We ran DFT-r2SCAN on Mg on the Al site at the coincidence interface between RuAl(110) and O-terminated α-quartz SiO2(0001) (areal solute density 1/1.26 nm⁻², commensurate 10:6 surface cells, θ = 0°, ε(SiO2) = 1.1%, -1%) (remark: this method missed its lab check; an idealized interface, with no sites tried inside the SiO2; the partner has distorted; may not be fully relaxed; the host has moments that may be an artifact; the interface was relaxed in a higher electronic state; the conductor would break within itself first; the fracture surfaces are metastable; the bare oxygen-rich face may have a lower form) and found that its Rice-Wang change in work of separation per solute atom, solute on the RuAl fracture surface (negative if embrittling) is 0.19 eV and its change in work of separation per unit area, solute on the RuAl fracture surface is 0.02 J m⁻².
We ran DFT-r2SCAN on Pd at the coincidence interface of Mo(110) with bcc Ta(110) (one solute atom per 0.63 nm², matched at 9:8 surface cells, rotated by 19.5°, Ta strained by 1.1% and 1.1%) (remark: this method missed its lab check; an idealized interface, with no sites tried inside the Ta; an atom of the conductor has entered the other material) and found that its Rice-Wang embrittlement energy per solute atom, signed negative for embrittlers and positive for cohesion enhancers, solute ending up on the Ta fracture surface is -1.97 eV and its Δ(2γ_int), solute on the Ta fracture surface is -0.50 J m⁻².
We ran rev-vdW-DF2 on Ti substituting for Cu at the coincidence interface of Al-terminated θ-CuAl2(001) with two sheets of graphene (one solute per 1.08 nm² of interface, 3:20 surface-cell match, rotation angle 15°, graphene under 3.5% and -0.4% in-plane strain) (remark: the same calculation in r2SCAN missed its lab check; an idealized interface, with no sites tried inside the graphene; may depend strongly on the coverage) and found that its Rice-Wang change in work of separation per solute atom, solute on the CuAl2 fracture surface (negative if embrittling) is -0.10 eV.
We ran DFT-r2SCAN on interstitial H at the coincidence interface of tetragonal MoSi2(110) with N-terminated WC-type TaN(0001) (one solute atom per 0.71 nm², matched at 4:9 surface cells, rotated by 0.1°, TaN strained by 2.8% and 2.5%) (remark: this method missed its lab check; an idealized interface, with no sites tried inside the TaN; the fracture surfaces are metastable; the host has moments that may be an artifact) and found that its Rice-Wang change in work of separation per solute atom, solute on the MoSi2 fracture surface (negative if embrittling) is -0.48 eV and its change in work of separation per unit area, solute on the MoSi2 fracture surface is -0.11 J m⁻².
When Ga at the [1-10] Σ11 (332) symmetric tilt grain boundary in bcc Mo (Γ = 1/0.93 atoms/nm²) is calculated with DFT-PBEsol (remark: only its sign in r2SCAN was checked against measurements), the change in ideal work of separation per segregant atom, Rice-Wang thermodynamic model, segregant at its most favourable site on either fracture surface (negative if embrittling) is -1.07 eV.
We ran DFT-PBEsol on Zn-segregated Mo(110)/TiN(001) coincidence interface (areal solute density 1/0.84 nm⁻², commensurate 12:10 surface cells, θ = 26.2°, ε(TiN) = -1.9%, -4.1%) (remark: the same calculation in r2SCAN missed its lab check; an idealized interface, with no sites tried inside the TiN; the fracture surfaces are metastable) and found that its Rice-Wang embrittlement energy per solute atom, signed negative for embrittlers and positive for cohesion enhancers, solute ending up on the Mo fracture surface is -1.57 eV.
When P_Mo at the coincidence interface of tetragonal MoSi2(110) with elemental Ru(0001) (one solute atom per 1.24 nm², with Ru strained 1.6% and 1.3% to fit a 7:19 surface-cell match at 4.2° rotation) is calculated with DFT-PBEsol (remark: the same calculation in r2SCAN missed its lab check; an idealized interface, with no sites tried inside the Ru; the conductor would break within itself first), the Rice-Wang embrittlement energy per solute atom, signed negative for embrittlers and positive for cohesion enhancers, solute ending up on the Ru fracture surface is -2.75 eV.
We ran DFT-PBEsol on Ru at the coincidence interface of Mo(110) with Si-terminated 3C-SiC(111) (one solute atom per 0.84 nm², matched at 6:5 surface cells, rotated by 19.5°, SiC strained by 2.3% and 0.2%) (remark: the same calculation in r2SCAN missed its lab check; an idealized interface, with no sites tried inside the SiC; includes a transfer of charge that parted faces wouldn't have) and found that its Rice-Wang change in work of separation per solute atom, solute on the SiC fracture surface (negative if embrittling) is 0.31 eV.
When Ru replacing Si at the (101) twin boundary in C54-phase TiSi2 (areal solute density 1/0.80 nm⁻², indices referred to a cell with a < b < c) is calculated with DFT-PBEsol (remark: not checked against measurements), the Rice-Wang change in work of separation per solute atom, solute left in its as-cleaved position (negative if embrittling) is -0.67 eV.
We ran DFT-PBEsol on phosphorus substituted on an Si site at the coincidence interface of tetragonal MoSi2(110) with O-terminated low (α) quartz SiO2(0001) (areal solute density 1/1.59 nm⁻², commensurate 9:7 surface cells, θ = 19°, ε(SiO2) = 4.4%, 4%) (remark: the same calculation in r2SCAN missed its lab check; an idealized interface, with no sites tried inside the SiO2; the partner has distorted; the conductor would break within itself first; the fracture surfaces are metastable; the bare oxygen-rich face may have a lower form) and found that its Rice-Wang change in work of separation per solute atom, solute on the MoSi2 fracture surface (negative if embrittling) is -1.12 eV.
We ran RPBE on Cl substituting for Mo at the coincidence interface of tetragonal MoSi2(110) with TiN(001) (one solute atom per 1.06 nm², matched at 6:12 surface cells, rotated by 1.7°, TiN strained by 2.7% and -3.8%) (remark: the same calculation in r2SCAN missed its lab check; an idealized interface, with no sites tried inside the TiN; a lower, rearranged form on a fracture surface isn't counted) and found that its Rice-Wang change in work of separation per solute atom, solute on the MoSi2 fracture surface (negative if embrittling) is -2.18 eV.
We ran RPBE on interstitial Cu at the Σ5 (310)[001] symmetric tilt grain boundary in rock-salt TiN (Γ = 1/0.57 atoms/nm²) (remark: not checked against measurements) and found that its change in ideal work of separation per segregant atom, Rice-Wang thermodynamic model, segregant at its most favourable site on either fracture surface (negative if embrittling) is -0.88 eV.
We ran DFT-r2SCAN on Sn at the coincidence interface of W(001) with TiN(001) (one solute atom per 0.80 nm², matched at 8:9 surface cells, rotated by 45°, TiN strained by -0.2% and -0.2%) (remark: this method missed its lab check; an idealized interface, with no sites tried inside the TiN) and found that its Rice-Wang embrittlement energy per solute atom, signed negative for embrittlers and positive for cohesion enhancers, solute ending up on the W fracture surface is -2.46 eV and its Δ(2γ_int), solute on the W fracture surface is -0.49 J m⁻².
When substitutional Co on Si sites at the (112)[1-10] symmetric tilt grain boundary of C11b-WSi2 (Γ = 1/0.82 atoms/nm²) is calculated with DFT-PBEsol (remark: not checked against measurements), the change in ideal work of separation per segregant atom, Rice-Wang thermodynamic model, segregant at its most favourable site on either fracture surface (negative if embrittling) is 0.69 eV.
We ran DFT-PBEsol on Ru-substituting W at the [001] symmetric tilt Σ5 (210) grain boundary in CsCl-type RuAl (Γ = 1/1.19 atoms/nm²) (remark: not checked against measurements) and found that its change in ideal work of separation per segregant atom, Rice-Wang thermodynamic model, segregant at its most favourable site on either fracture surface (negative if embrittling) is -0.43 eV.
When interstitial H at the coincidence interface of NiAl(110) with N-terminated wurtzite AlN(000-1) (areal solute density 1/0.93 nm⁻², commensurate 8:11 surface cells, θ = 12.4°, ε(AlN) = 3.7%, -2.7%) is calculated with RPBE (remark: the same calculation in r2SCAN missed its lab check; an idealized interface, with no sites tried inside the AlN; the conductor would break within itself first), the Rice-Wang change in work of separation per solute atom, solute on the NiAl fracture surface (negative if embrittling) is -0.41 eV.
When Si at the Mo/β-Si3N4 coincidence phase boundary, (110) plane of Mo against (0001) plane of β-Si3N4 (areal solute density 1/1.05 nm⁻², commensurate 15:2 surface cells, θ = 19.5°, ε(Si3N4) = 3.6%, 1.5%) is calculated with DFT-r2SCAN (remark: this method missed its lab check; an idealized interface, with no sites tried inside the Si3N4; the fracture surfaces are metastable; the parted face has a broken bond, near which the guest sits; includes a transfer of charge that parted faces wouldn't have), the Rice-Wang change in work of separation per solute atom, solute on the Si3N4 fracture surface (negative if embrittling) is -0.44 eV and the change in work of separation per unit area, solute on the Si3N4 fracture surface is -0.07 J m⁻².
We ran RPBE on Ta occupying an interfacial Si site in the coincidence-matched Si-terminated CoSi2(111)/β-Si3N4(0001) heterostructure (areal solute density 1/0.49 nm⁻², commensurate 4:1 surface cells, θ = 0°, ε(Si3N4) = -1.2%, -1.2%) (remark: the same calculation in r2SCAN missed its lab check; an idealized interface, with no sites tried inside the Si3N4; depends on the coverage, as the cell is narrow; the fracture surfaces are metastable) and found that its Rice-Wang change in work of separation per solute atom, solute on the CoSi2 fracture surface (negative if embrittling) is -0.29 eV.
We ran DFT-r2SCAN on germanium at the Σ5 (001) twist grain boundary in face-centered cubic rhodium (Γ = 1/0.72 atoms/nm²) (remark: only its sign was checked against measurements) and found that its Rice-Wang change in work of separation per solute atom, solute left in its as-cleaved position (negative if embrittling) is -0.43 eV and its ΔW_sep (solute at its as-cleaved surface site) is -0.10 J m⁻².
We ran DFT-PBEsol on the Zr_Al substitution at the CSL Σ5 (310)[001] symmetric tilt boundary in θ CuAl2 (Γ = 1/0.91 atoms/nm²) (remark: not checked against measurements) and found that its change in ideal work of separation per segregant atom, Rice-Wang thermodynamic model, segregant at its most favourable site on either fracture surface (negative if embrittling) is 0.30 eV.
When tetragonal MoSi2(110) ∥ 3C-SiC(111) (Si-terminated) coincidence interface with Co on an Mo site (areal solute density 1/0.71 nm⁻², commensurate 4:9 surface cells, θ = 0.1°, ε(SiC) = -2%, -2.3%) is calculated with DFT-PBEsol (remark: the same calculation in r2SCAN missed its lab check; an idealized interface, with no sites tried inside the SiC; includes a transfer of charge that parted faces wouldn't have), the Rice-Wang change in work of separation per solute atom, solute on the SiC fracture surface (negative if embrittling) is 2.15 eV.
When Ca segregated at the Σ5 (310)[001] symmetric tilt grain boundary in fcc Cu (Γ = 1/0.81 atoms/nm²) is calculated with DFT-PBEsol (remark: only its sign in r2SCAN was checked against measurements), the change in ideal work of separation per segregant atom, Rice-Wang thermodynamic model, segregant at its most favourable site on either fracture surface (negative if embrittling) is -0.97 eV.
When the Si→C substitution at the coincident-site-lattice interface of C54 TiSi2(001) and TiN(111) with Ti termination (a single solute atom per 1.38 nm², 7:19 in-plane cell ratio, misoriented by 4.2°, TiN strained -3.1%/-3.6%, shortest axis taken as a and longest as c) is calculated with DFT-r2SCAN (remark: this method missed its lab check; an idealized interface, with no sites tried inside the TiN; may not be fully relaxed; the host has moments that may be an artifact; the interface was relaxed in a higher electronic state; the fracture surfaces are metastable; the conductor would break within itself first), the Rice-Wang change in work of separation per solute atom, solute on the TiN fracture surface (negative if embrittling) is -0.12 eV and the change in work of separation per unit area, solute on the TiN fracture surface is -0.01 J m⁻².
When Zn at the coincidence interface of Ru(0001) with N-terminated WC-type TaN(0001) (one solute atom per 1.01 nm², matched at 16:13 surface cells, rotated by 13.9°, TaN strained by 2.2% and 2.2%) is calculated with DFT-r2SCAN (remark: this method missed its lab check; an idealized interface, with no sites tried inside the TaN; the fracture surfaces are metastable), the Rice-Wang embrittlement energy per solute atom, signed negative for embrittlers and positive for cohesion enhancers, solute ending up on the Ru fracture surface is -0.25 eV and the Δ(2γ_int), solute on the Ru fracture surface is -0.04 J m⁻².
We ran DFT-r2SCAN on Al at the Rh(111)/α-quartz SiO2(0001) coincidence interface with O-terminated SiO2 (areal solute density 1/0.81 nm⁻², commensurate 13:4 surface cells, θ = 13.9°, ε(SiO2) = -1.5%, -1.5%) (remark: this method missed its lab check; an idealized interface, with no sites tried inside the SiO2; may depend strongly on the coverage; the host has moments that may be an artifact; the fracture surfaces are metastable; the bare oxygen-rich face may have a lower form) and found that its Rice-Wang embrittlement energy per solute atom, signed negative for embrittlers and positive for cohesion enhancers, solute ending up on the Rh fracture surface is 2.10 eV and its Δ(2γ_int), solute on the Rh fracture surface is 0.41 J m⁻².
We ran RPBE on Mn segregant at the N-terminated Rh(111)/TiN(111) coincidence interface (areal solute density 1/1.00 nm⁻², commensurate 16:13 surface cells, θ = 13.9°, ε(TiN) = -0.4%, -0.4%) (remark: the same calculation in r2SCAN missed its lab check; an idealized interface, with no sites tried inside the TiN) and found that its Rice-Wang change in work of separation per solute atom, solute on the TiN fracture surface (negative if embrittling) is 0.20 eV.
We ran RPBE on C at the Σ5 (001) twist grain boundary in bcc W (one solute atom per 1.00 nm²) (remark: only its sign in r2SCAN was checked against measurements) and found that its change in ideal work of separation per segregant atom, Rice-Wang thermodynamic model, segregant at its most favourable site on either fracture surface (negative if embrittling) is -0.06 eV.
We ran DFT-r2SCAN on Ge at the coincidence-lattice interface between Cu(111) and Si-terminated 3C-SiC(111) (areal solute density 1/0.72 nm⁻², commensurate 13:9 surface cells, θ = 13.9°, ε(SiC) = -1.4%, -1.4%) (remark: this method missed its lab check; an idealized interface, with no sites tried inside the SiC; the conductor would break within itself first) and found that its Rice-Wang embrittlement energy per solute atom, signed negative for embrittlers and positive for cohesion enhancers, solute ending up on the Cu fracture surface is -0.38 eV and its Δ(2γ_int), solute on the Cu fracture surface is -0.08 J m⁻².
We ran RPBE on B at the Cu(111)/TaN(0001) coincidence interface with N-terminated WC-type TaN (areal solute density 1/0.66 nm⁻², commensurate 4:3 surface cells, θ = 30°, ε(TaN) = -0.6%, -0.6%) (remark: the same calculation in r2SCAN missed its lab check; an idealized interface, with no sites tried inside the TaN; the fracture surfaces are metastable) and found that its Rice-Wang change in work of separation per solute atom, solute on the TaN fracture surface (negative if embrittling) is -0.97 eV.
When Mo at the coincidence-lattice interface between Rh(111) and Si-terminated 3C-SiC(111) (areal solute density 1/0.75 nm⁻², commensurate 4:3 surface cells, θ = 30°, ε(SiC) = 0.7%, 0.7%) is calculated with RPBE (remark: the same calculation in r2SCAN missed its lab check; an idealized interface, with no sites tried inside the SiC; the conductor would break within itself first; includes a transfer of charge that parted faces wouldn't have), the Rice-Wang change in work of separation per solute atom, solute on the SiC fracture surface (negative if embrittling) is 2.15 eV.
We ran DFT-r2SCAN on Ru replacing Sc at the coincidence heterointerface of Al3Sc(111) and the N-terminated (111) face of TiN (areal solute density 1/0.87 nm⁻², commensurate 1:4 surface cells, θ = 0°, ε(TiN) = -3.4%, -3.4%) (remark: this method missed its lab check; an idealized interface, with no sites tried inside the TiN; the conductor would break within itself first) and found that its Rice-Wang change in work of separation per solute atom, solute on the Al3Sc fracture surface (negative if embrittling) is -0.83 eV and its change in work of separation per unit area, solute on the Al3Sc fracture surface is -0.15 J m⁻².
When Be segregant at the N-terminated Cu(111)/TiN(111) coincidence interface (areal solute density 1/0.66 nm⁻², commensurate 4:3 surface cells, θ = 30°, ε(TiN) = -2.4%, -2.4%) is calculated with DFT-r2SCAN (remark: this method missed its lab check; an idealized interface, with no sites tried inside the TiN), the Rice-Wang change in work of separation per solute atom, solute on the TiN fracture surface (negative if embrittling) is -1.78 eV and the change in work of separation per unit area, solute on the TiN fracture surface is -0.43 J m⁻².